At the HSE level, a Si vacancy adjacent to substitutional O on the C site (V<sub>Si</sub>–O<sub>C</sub>) in 4H-SiC (4H polytype, charge -1, spin 1/2, on the hexagonal site of C and the quasi-cubic site of Si, about C1 symmetry, nucleus: C with 3 Si at 1.78 to 1.80 Å, 3.33 Å from the atom with the most spin) shows an isotropic ¹³C hyperfine coupling a of 20.2 MHz, an axial ¹³C hyperfine coupling b (A∥ = a + 2b) of 4.49 MHz, a net spin on the atom (in its Voronoi cell) of 0.047 electrons, a net s spin on the atom (in its PAW sphere) of 0.004 electrons and a net p spin on the atom (in its PAW sphere) of 0.024 electrons.

At the DD-PBE0 on HSE06 geometries level, interstitial C (C<sub>i</sub>) in cubic diamond (C) (charge -1, spin 1/2, about C2v symmetry, nucleus: C with 4 C at 1.49 to 1.56 Å, 2.21 Å from the atom with the most spin, mean of 4 alike) shows an isotropic ¹³C hyperfine coupling a of 38.9 MHz, an axial ¹³C hyperfine coupling b (A∥ = a + 2b) of 3.19 MHz and a net spin on the atom (in its Voronoi cell) of 0.029 electrons.